Simulation summary

| Formula | System | Method | Remark | ¹¹⁵In quadrupolar coupling constant C_Q [MHz] |
|---|---|---|---|---|
| low-density amorphous InGaZnO$_{4}$ (5.53 g/cm³) | In atom (bonded to 5 O; 3.57 Å from the defect) at an O vacancy holding one H (charge -1; as H on metal; the missing O was bonded to 2 In and 1 Zn; nearest metals In at 2.0 Å, In at 2.1 Å, Zn at 2.7 Å, Zn at 3.5 Å and In at 3.6 Å) | LAK on r²SCAN geometries | such values missed their lab check, which had only other elements; a learned potential made the glass; it may ionize in a larger cell; metals trap two of the electrons, and in HSE06 such forms are almost never as stable as charge +1; the sign means little, as η is near 1 | 375 |